Ti2Ta2Nb3B4C4 [Immm, #71] was studied in DFT-r2SCAN, where its formation energy from the elements equals -0.85 eV per atom. The (001) surface of Ba5P3 [Pnma, #62] was studied in DFT-r2SCAN (remark: on (001), C next to Ba, H to Ba and P), where its energy barrier for dissociating gaseous CH4 on the surface (r²SCAN) equals 0.89 eV, its r²SCAN barrier height ΔE‡ for dissociating adsorbed CH4 equals 1.02 eV and its ETS for CH4 dissociation in r2SCAN equals 0.89 eV.